DFT results

At the r2SCAN+rVV10 level, H-saturated 4H-SiC(000-1) (one H on each topmost C) after 6.1 HF/nm² of adsorption (0.98 nm² surface cell) (remark: a rebuilt layer, which a real surface needn't reach; from a provisional projection; on the hexagonally stacked one of this polytype's two terraces) shows a mean H-C ICOHP (added H bonded to 1 C) of -9.11 eV and a mean H-C bond order ICOBI (added H bonded to 1 C) of 0.91.